SevenNet-l3i5 (machine-learned potential) run on V5MoRu2C2N2 (space group #5) finished: highest Γ-point phonon frequency of the simulation cell = 807.8 cm^-1, mixing energy relative to Mo3RuCN and V3RuCN in the Imm2 structure = 11.37 meV/atom
PBEsol run on BaAgAl3 (space group I4mm), neutral Ba vacancy, 25-atom cell finished: electronic DOS in a window of about ±0.4 eV centered on the Fermi energy = 0.470 states/eV per atom
HSE12s run on Ti2Ag (space group #139) finished: electronic DOS in a window of about ±0.4 eV centered on the Fermi energy = 0.481 states/eV per atom
PBEsol run on La5FeAg2 (space group #55), (100) facet, d_slab = 9.1 Å finished: E_vac − EF = 2.79 eV
Stillinger-Weber (force field) run on Cd5ZnS4TeSe (space group #6) finished: volume = 25.8 Å3/atom
HSE06 run on Sr2Pd6BSi (space group C2/m), neutral Sr vacancy, 30-atom cell finished: electronic DOS in a window of about ±0.4 eV centered on the Fermi energy = 0.316 states/eV per atom
r2SCAN+D3(BJ) run on RuPt4Cu2Al (space group #123) finished: electronic DOS in a window of about ±0.4 eV centered on the Fermi energy = 0.847 states/eV per atom
MS0 run on FeAuSb4 (space group #14), (001) facet, d_slab = 12.9 Å finished: electronic DOS in a window of about ±0.2 eV centered on the Fermi energy = 0.386 states/eV per atom
HSE06 run on Ti6BP2 (space group #189), (10-10) facet, d_slab = 5.6 Å finished: electronic DOS in a window of about ±0.2 eV centered on the Fermi energy = 0.627 states/eV per atom
r²SCAN run on D019 WCo3 (space group #194), point defect Sb_Co, 1/18 substitution finished: electronic DOS in a window of about ±0.4 eV centered on the Fermi energy = 0.650 states/eV per atom, DOS spin polarization near EF = 12.54 %, cell spin magnetic moment = 9.889 Bohr magnetons, maximum site-projected spin moment = 1.080 Bohr magnetons
PBEsol run on Nb2CP (space group #194), neutral point defect V_Nb, supercell of 32 atoms finished: electronic DOS in a window of about ±0.4 eV centered on the Fermi energy = 0.281 states/eV per atom
PBEsol run on BaCu3O4 (space group Cmmm), Au substituting for Cu (site 2 of 2), 1 in 12 (remark: doubtful) finished: electronic DOS in a window of about ±0.4 eV centered on the Fermi energy = 0.303 states/eV per atom, cell spin magnetic moment = 1.981 Bohr magnetons
MS-B86bl run on Ti2TaAl3 (space group Cmmm), (010) surface, 11.9 Å film finished: E_vac − EF = 3.82 eV
BLYP run on Cs2PdAuO4 (space group Amm2), (010) surface, 7.8 Å film finished: electronic DOS in a window of about ±0.2 eV centered on the Fermi energy = 0.752 states/eV per atom
PBEsol run on RuNi6Cu (space group #123), neutral point defect Cu_Ru, supercell of 32 atoms finished: average outward breathing displacement of the defect's nearest neighbours = -0.001 Å, largest displacement of a host atom = 0.005 Å
PBEsol run on AcHO2 (space group #4) finished: compression modulus = 79 GPa
TASK run on Ga2Al3PSb2As2 (space group C2) finished: hole effective mass (harmonic mean over directions) = 0.249 mₑ
HSE06+D3(BJ) run on ordered BaCdPBr0.25Cl0.75 (space group #160) finished: calculated band-gap energy = 2.03 eV
N12 run on BaAu8Cu4 (space group #12), point defect In_Au (14-fold site), 1/16 substitution (remark: doubtful: it includes the strain energy of another functional's geometry) finished: substitutional energy = -0.18 eV
r²SCAN run on Ca2Rh3Zn (space group R-3m) finished: a-axis length = 5.430 Å, c = 12.42 Å
PBEsol run on TiNiGeSi (space group #31), (100) facet, d_slab = 3.8 Å finished: electronic DOS in a window of about ±0.2 eV centered on the Fermi energy = 0.661 states/eV per atom
PET-MAD-S 1.6 (machine-learned potential) run on TiNb (space group #139), neutral point defect Ti_Nb (site 2 of 2), Ti-rich limit, 32-atom supercell finished: energy of formation = 0.27 eV
TM run on ScTaCr4 (space group #216) (remark: doubtful: it includes the strain energy of another functional's geometry) finished: formation energy = 0.03 eV atom⁻¹
LDA run on ordered In0.5Ga0.5S0.75Se0.25 (space group #8) finished: volume = 23.9 Å3/atom
r²SCAN run on VAu3 (space group #194), (0001) facet, d_slab = 9.2 Å (remark: not the ground state) finished: electronic DOS in a window of about ±0.2 eV centered on the Fermi energy = 0.706 states/eV per atom, DOS spin polarization near EF = 47.48 %, maximum site-projected spin moment = 2.636 Bohr magnetons
HSE06 run on Gd3InO6 (space group #36), neutral point defect In_Gd (site 1 of 2), pure-element reservoirs, 40-atom supercell (remark: doubtful: it includes the strain energy of another functional's geometry) finished: energy of formation = 5.71 eV
TM run on Rh2Pd (space group P-3m1) finished: electronic DOS in a window of about ±0.4 eV centered on the Fermi energy = 1.586 states/eV per atom
optB86b-vdW run on ZrMoSeTe3 (space group #156), neutral point defect V_Zr, supercell of 24 atoms finished: electronic DOS in a window of about ±0.4 eV centered on the Fermi energy = 0.199 states/eV per atom
HSE06 run on Sr3Cu2Fe2As4 (space group P-3m1), neutral Cu vacancy, 33-atom cell, from the pure elements (remark: doubtful: it includes the strain energy of another functional's geometry) finished: energy of formation = 0.64 eV
HSE06 run on ordered ZnS0.4Se0.6 (space group #8), point defect As_Se (site 2 of 3), 1/9 substitution (remark: doubtful: it includes the strain energy of another functional's geometry) finished: substitutional energy = 2.47 eV
rVV10 run on Sb2STe2 (space group #10), two-dimensional crystal, 3 monolayers finished: calculated band-gap energy = 0.23 eV
HSE06 run on CaTi2WO8 (space group #12), (010) facet, d_slab = 9.6 Å finished: IP = 7.98 eV